{"compound": "gaseous MnF2", "system": "name: manganese difluoride", "method": "ωB97M-V//ωB97X-D3(BJ)", "energy change of the cation on relaxation from the neutral geometry [eV]": -0.49, "ΔE_relax (anion, neutral geometry → anion geometry) [eV]": -0.02}